LaBeSi in P63/mmc
functional: r2SCAN
density: 4.75 g/cm³
energy above competing phases: -16 meV/atom
cohesive energy: 4.74 eV/atom
states at Fermi level: 0.48 per eV per atom

In6MoO12 in R-3, temperature: 300
functional: Boltzmann equation in PET-MAD, on a structure that the potential relaxed and DFT didn't
mean lattice thermal conductivity at 300 K by the Boltzmann equation in a learned potential: 1.92 W/(m K)
lattice thermal conductivity in its best direction at 300 K by the Boltzmann equation in a learned potential: 2.44 W/(m K)
lattice thermal conductivity in its worst direction at 300 K by the Boltzmann equation in a learned potential: 1.65 W/(m K)
ratio of the best direction's lattice thermal conductivity to the worst's at 300 K by the Boltzmann equation in a learned potential: 1.48
mean lattice thermal conductivity with one isotope of each element at 300 K by the Boltzmann equation in a learned potential: 1.92 W/(m K)
mean width of the phonons, as a share of their frequency, at 300 K by the Boltzmann equation in a learned potential: 6.8 %

Ba<sub>2</sub>Pt in No. 166
functional: r2SCAN
resistivity at 300 K: 21.7 μΩ cm

Hg<sub>3</sub>(SCN)<sub>2</sub> in No. 12
functional: HSE06
calculated band gap: 2.48 eV